Compound  Space group  Functional  Calculated E$_{g}$ (direct) [eV]
CaSrSSe  R3m, #160  revM11  8.827